When PbHfN2 [Ima2] is calculated with GGA-PBEsol, the mean electron effective mass is 0.43 m_e.
We ran PW91 on ordered YTa0.5Nb0.5O4 [P1] (superlattice with 2/2 periodicity) (remark: doubtful: it includes the strain energy of another functional's geometry) and found that its formation energy is -3.21 eV/atom.